{"formula": "Cu2NiCr3Se8", "sg": "R-3m", "xc": "r²SCAN", "DOS at EF [per eV per atom]": 0.31}
{"formula": "TiNbSn", "sg": "P6_3/mmc", "xc": "r²SCAN", "DOS at EF [per eV per atom]": 0.85}
{"formula": "NpFeRh2", "sg": "P4/mmm", "xc": "r²SCAN", "DOS at EF [per eV per atom]": 1.09}
{"formula": "YCuAg", "sg": "C2/m", "xc": "r²SCAN", "DOS at EF [per eV per atom]": 0.46}